First-principles data

compound	space group	case	method	remark	result
the reaction CH3C(CH)C(CH2)CH2* → CH3C(C)C(CH2)CH2* + H* on Ru(10-15)	-	-	r2SCAN+rVV10//rev-vdW-DF2	not checked against measurements	reaction energy (each species adsorbed separately) -0.74 eV
reaction BOCH(CH2N(CH3)2)(CH3)* → dmap* + B* on Cu(111)	-	dmap: 1-dimethylamino-2-propoxide	RPBE//rev-vdW-DF2	-	activation barrier from the adsorbed reactant 3.06 eV
(120) twin boundary of monoclinic HfO$_2$	-	-	r2SCAN	a lower structure may exist	radius of the largest interstitial hole, to the nearest nucleus 2.23 Å
Cl2 adsorbed on bare InP(110)	-	coverage 0.68 per nm², reacted: split into Cl (on In) and Cl (on P), 1 Cl-Cl bond opened	rev-vdW-DF2//r2SCAN+rVV10	the same calculation in r2SCAN+rVV10 missed its lab check; other products may be lower	reactive adsorption energy from the gas (negative if exothermic) -3.12 eV
Br⁻ production by DEA to gas-phase WBr4 with WBr3 as the neutral fragment	-	-	r2SCAN-D4//ωB97X-D3(BJ)	not checked against measurements	thermochemical threshold energy at 0 K 0.16 eV
amorphous In-Ga-Zn oxide (In:Ga:Zn = 3:1:1)	-	O atom (bonded to 3 In and 1 Zn at 2.08 to 2.31 Å), defect-free, quenched sample 4	HSE06 on r2SCAN geometries	such values missed their lab check; a learned potential made the glass	quadrupole coupling C_Q of ¹⁷O 2.92 MHz
InGaZnO$_4$ in a low-density amorphous state at 5.53 g/cm³	-	O atom (bonded to 3 In and 1 Ga at 1.97 to 2.34 Å), quenched sample no. 5, free of defects	r2SCAN with semicore states	such values missed their lab check; a learned potential made the glass	quadrupole coupling C_Q of ¹⁷O 2.15 MHz
aqueous cleavage of the Si-O bond of Si(CH2CH2CF3)(OH)2-OSiH3 (a cluster model of a low-k film or a silane's monolayer) by F⁻	-	3 extra explicit H2O, [etchant] = 1 M, associative pathway	B3LYP-D4/C-PCM	this method missed its lab check	Gibbs energy rise at 25 °C (between the two points that set ωB97M-V's barrier) 82.6 kJ/mol
free-standing wz-GaN(0001) (bulk space group P6_3mc, thickness of 3 cation layers)	-	2×2 cell, with 1 × (N³⁻ added on the positive face and N³⁻ taken off on the negative face) per 35 Å² cell	r2SCAN+rVV10	not checked against measurements; unsure, as the film's gap is nearly or fully closed in r2SCAN+rVV10; rough, as the bare film leaves this phase	energy change from the bare film (per pair of charges put on the faces, negative if favorable) 3.782 eV
a shorted capacitor of polar (Pca21) Hf0.5Zr0.5O2 (001) between Co-ended CoSi2(001) electrodes	-	8 cation planes thick, ordered alloy, fluorite-type CoSi2 strained to fit the film, abrupt single-domain model, polarization counted from cubic fluorite, polarized from bottom to top, with one O vacancy in the outermost layer at the top interface, one per 53 Å², neutral cell, planes counted from the interface that the polarization points away from	r2SCAN+rVV10	not checked against measurements; the electrode is strained by up to 5.1%	density of states at the Fermi level in cation plane 1 0.048 per eV per cation; density of states at the Fermi level in cation plane 2 0.0032 per eV per cation; density of states at the Fermi level in cation plane 3 0.00028 per eV per cation; density of states at the Fermi level in cation plane 4 2.7e-05 per eV per cation; density of states at the Fermi level in cation plane 5 7.6e-05 per eV per cation; density of states at the Fermi level in cation plane 6 0.00088 per eV per cation
α-cristobalite SiO$_2$(101) with 4.9 Q³ silanols/nm²	-	Al atom (in AlCl2; bonded to 2 Cl, and to 2 O of the surface) of the adsorbed product of the step O-H* + AlCl3 → O-AlCl2* + HCl, at a coverage of 0.61/nm²	r2SCAN+rVV10	the product may have lower forms	bond length Al-Cl 2.12 Å; shortest bond length Al-O (to the surface) 1.71 Å; longest bond length Al-O (to the surface) 1.91 Å; height above the adsorbate-free surface's top heavy atom 0.8 Å
Si-N bond breaking in silicon nitride (modeled by the cluster Si(NH$_2$)$_3$-N(SiH$_3$)$_2$) by an aqueous etchant of HF plus H$_3$PO$_4$	-	extra explicit H2O: 3, etchant: 1 mol/L, preassociated, mechanism: associative	ωB97M-V/SMD//B3LYP-D4	this method missed its lab check; probably overstates the barrier, as another protonated group would leave first; ωB97M-V's Si-N barriers are far below those from measured etch rates	gas-phase electronic part of the Gibbs energy barrier at 25 °C 135.0 kJ/mol; continuum solvation part of the Gibbs energy barrier at 25 °C -4.8 kJ/mol; zero-point part of the Gibbs energy barrier at 25 °C -7.9 kJ/mol; thermal enthalpy part of the Gibbs energy barrier at 25 °C 0.5 kJ/mol; entropic (-TΔS) part of the Gibbs energy barrier at 25 °C -1.5 kJ/mol
heterostructure of Al$_2$O$_3$ on 4H-SiC with (0001) substrate orientation	-	model's 60 C atoms bonded to four Si in the 4H-SiC in a stack	PBEsol on HSE06 geometries	atoms' shifts narrowly missed their lab check; one small model of the interface	mean initial-state C 1s binding-energy shift (relative to the mean line inside the 4H-SiC) -0.06 eV; lowest initial-state C 1s binding-energy shift (relative to the mean line inside the 4H-SiC) -0.50 eV; highest initial-state C 1s binding-energy shift (relative to the mean line inside the 4H-SiC) 0.20 eV
a 3-layer stack of WS2 in AbA BaB AbA stacking	-	sites lettered from the bottom, anions in capitals	HSE06 on r2SCAN+rVV10 geometries	not checked against measurements	theoretical band gap 1.8 eV
the reaction IrO(acac)* → IrO* + acac* on Ir(111)	-	acac: acetylacetonate	rev-vdW-DF2	this method missed its lab check; DFT didn't follow the whole path; the saddle is mainly another motion than the bond's breaking	activation barrier from the adsorbed reactant 0.53 eV
Li_i in Si-rich a-SiN:H with 13 at.% H	-	total charge +1, sample mean over the set of cells	r2SCAN	the glass is a bond-switching model	net spin moment (at the start of migration) 0 μB; distance from Li to its nearest atom (at the start of migration) 2.02 Å; strain energy of the glass (at the start of migration) 0.41 eV
F-modified alpha-Al$_2$O$_3$(0001) carrying 15.3 bridging F per nm², after each of 2.2 O per nm² was replaced by 2 F	-	removal of one surface atom as AlF3(g), periodic surface cell, 1.37 nm² in area	HSE06//r2SCAN+rVV10	not checked against measurements; a rebuilt layer, which a real surface needn't reach; an upper bound	removal energy (at the easiest site found, with any ligands taken from the surface) 2.78 eV
gas-phase reaction SiCl3N(CH3)2 → CH3NCH2 + SiHCl3	-	-	RPBE//PBE0-D3(BJ)	not checked against measurements	reaction enthalpy at 298 K 114.5 kJ/mol
HfSiO4	I41/amd	vacancy of O next to a vacancy of Si, charge -1, spin 1/2, about C1 symmetry, nucleus: Hf with 8 O at 1.92 to 2.37 Å, 4.48 Å from the atom with the most spin	HSE06	this charge is never the stable one	net spin on the atom (in its Voronoi cell) 0.002 electrons; net d spin on the atom (in its PAW sphere) 0.002 electrons
gas-phase dissociative ionization e⁻ + TiCl2(NMe2) → TiCl2 + NMe2⁺ + 2 e⁻	-	-	PBE0-D3(BJ)//ωB97X-D3(BJ)	not checked against measurements; a ground state's spin is unsure; the ion is taken intact, though it has a lower isomer	thermochemical threshold energy at 0 K 12.07 eV
amorphous indium gallium zinc oxide with an atomic ratio of In:Ga:Zn = 1:1:4	-	O atom (neighbours Zn at 1.91 Å (which has 4 O), Zn at 1.93 Å (4 O), Zn at 2.02 Å (3 O), Zn at 2.14 Å (3 O); 2.83 Å from the defect) at an O vacancy (charge 0; the missing O was bonded to 4 Zn; nearest metals Zn at 1.7 Å, Zn at 1.9 Å, Zn at 1.9 Å, Zn at 3.0 Å and In at 3.4 Å), 1 eV line broadening, absolute energy scale set by the measured peak of ZnO	r2SCAN with a full core hole	not checked against measurements; a learned potential made the glass	peak cross-section of the O K-edge absorption (1st of 2 peaks) 1.11 Mb; peak cross-section of the O K-edge absorption (2nd of 2 peaks) 0.48 Mb
MoP	P-6m2	r2SCAN structure	r2SCAN	-	mean Fermi velocity 7.05 ×10⁵ m/s
[In(CH$_5$N)(H$_2$O)$_5$]3+ in water	-	octahedral, singlet, ligand bound by 1 amine N; ligand, in any protonation state: methylamine	ωB97M-V/SMD//B3LYP-D4 with 12 explicit outer waters	-	total intrinsic atomic orbital charge on the outer waters 0.81 e
oxygen vacancy in 3:1:2 amorphous In-Ga-Zn oxide (In:Ga:Zn cation ratio)	-	168-atom supercell, sample 1	HSE06 (relaxed in HSE06) + transition-state theory with r2SCAN prefactors	a learned potential made the glass; not checked against measurements; corrected for the glass's own relaxation	log10 of the defect's diffusivity in cm²/s (charge +2, at 100 °C) -19.2; log10 of the defect's diffusivity in cm²/s (charge +2, at 200 °C) -15.4; log10 of the defect's diffusivity in cm²/s (charge +2, at 300 °C) -12.9; log10 of the defect's diffusivity in cm²/s (charge +2, at 400 °C) -11.1